{"compound": "Zr3TaPt2Ge4", "space_group": "#8", "method": "r2SCAN+SOC", "remark": "doubtful: it includes the strain energy of another functional's geometry", "energy of mixing from Zr2PtGe2 and Ta2PtGe2 in the C2/m structure [meV/atom]": 23.43}